First-principles data

Task: estimate the r2SCAN + T-matrix and Boltzmann transport result for a silicon interstitial defect in GaInZnO4 in R3m (ordered structure, charge state +4, phonon-carrier scattering neglected, defect concentration 1×10²⁰ cm⁻³, directionally averaged) (remark: this method missed its lab check on dopants that give free carriers; the defect's scattering is probably a little low; the real, disordered material conducts heat much less well; probably a little high, from the phonon mesh; rough, as an atom is too loosely held to be harmonic; its structure depends on the supercell's size).
Answer: κ_L reduction at 300 K 59 % and additional thermal resistivity at 300 K 60 m K/kW